Within r2SCAN+rVV10, a free-standing (101) film of 6 cation layers cut from anatase (I41/amd) TiO2 (2×1 cell, bare, doped with 2 La for Ti and 1 O vacancy per 39 Å² cell, dopants in the outermost cation layer) (remark: not checked against measurements) is found to have a solution energy (taking up hexagonal La2O3 and giving off rutile TiO2) of 0.252 eV per La and a vacuum-level step change ΔΔE_vac (doped minus undoped, dopant side minus opposite side) of -1.04 eV.

Within one-shot HSE06 on r2SCAN+rVV10 orbitals and geometries, a t-ZrO2 (101) slab in vacuum (P42/nmc, 6 cation layers) ((hkl) relative to a 3.6 Å × 3.6 Å × 5.2 Å cell, 1 × 2 in-plane supercell, adsorbate-free, 2 La on Zr sites with 1 V_O per 91 Å² cell, dopants in the first cation layer) (remark: not checked against measurements) is found to have a La solution energy with hexagonal La2O3 as reactant and monoclinic ZrO2 as product of -1.457 eV per La.